Within HSE06 hybrid DFT, lanthanum on hafnium's site in a stack of monoclinic HfO2(010) sandwiched between TiN(001) electrodes with 3.7 more oxygen atoms per nm² (interface 2, m-HfO2 side, 10.8 Å from the electrode's surface plane, site bonded to 7 O, 9.4×10¹³ /cm²) (remark: one site in one model; a hybrid's energy for a metal is a doubtful reference; not checked against measurements) is found to have a ΔE_form (Fermi level of the electrode, dhcp La and hcp Hf reference phases) of 1.48 eV.